Simulation summary

Within RPBE//rev-vdW-DF2, H2O adsorbed on Ru(0001) precovered with 7.9 O per nm² (1.02 nm² cell) (remark: the same calculation in rev-vdW-DF2 missed its lab check on clean surfaces) is found to have an E_ad (negative = bound) of -0.26 eV and a change in adsorption energy relative to the clean surface (positive = weaker binding) of -0.09 eV.
NF3 on 1 ML H-capped Si(111) (one H atop each top Si) (coverage 0.87 per nm², intact) was studied in HSE06-D3//r2SCAN+rVV10 (remark: not checked against measurements; at best metastable, as a reacted form is lower in r2SCAN+rVV10), where its energy of adsorption, negative when adsorption is favorable equals -0.10 eV.
Within rev-vdW-DF2, cyclo[C(CH2CH3)CH2CH2CH2CH] adsorbate on the Si-terminated (111) surface of NiSi2 (remark: this method missed its lab check) is found to have an E_ad (negative = bound) of -1.13 eV and a formation energy referenced to gas-phase CH4 and H2 of 4.76 eV.
Within r2SCAN+rVV10//rev-vdW-DF2, Rh(acac)3 adsorbed on Rh(111) precovered with 1.3 acac per nm² (1.57 nm² cell, acac: acetylacetonate) (remark: the same calculation in rev-vdW-DF2 missed its lab check on clean surfaces; the slab's lower magnetic state isn't used) is found to have an E_ad (negative = bound) of -2.57 eV and a change in adsorption energy relative to the clean surface (positive = weaker binding) of 0.70 eV.
Within ωB97M-V//r2SCAN+rVV10, AlCl3 on free-standing single-layer h-BN (coverage 0.74 per nm², intact) (remark: not checked against measurements; counts from the monomer, though the vapour can be largely dimers) is found to have an energy of adsorption, negative when adsorption is favorable of -0.91 eV.
Within rev-vdW-DF2//r2SCAN+rVV10, HCl on amorphous InGaZnO4 with 6.9 OH/nm² (coverage 0.86 per nm², intact) (remark: not checked against measurements; one small patch, and a learned potential made the glass; the surface is metastable, as it has a lower form; at best metastable, as a reacted form is lower in r2SCAN+rVV10) is found to have an energy of adsorption, negative when adsorption is favorable of -0.23 eV.
Within r2SCAN+rVV10, F adatom on clean m-WO3(001) (coverage 0.92 per nm²) (remark: not checked against measurements; a self-trapped state could be lower; the gap nearly closes, so it's sensitive to the cell and method) is found to have an energy of adsorption, negative when adsorption is favorable of -1.69 eV and an E_ads (vs. ½ F2) of -0.83 eV.
Within RPBE-D3//r2SCAN+rVV10, B2H6-adsorbed α-cristobalite SiO2 (101) surface, 4.9 single silanol groups/nm² (coverage 0.61 per nm², intact) (remark: the same calculation in r2SCAN+rVV10 missed its lab check) is found to have an energy of adsorption, negative when adsorption is favorable of -0.25 eV.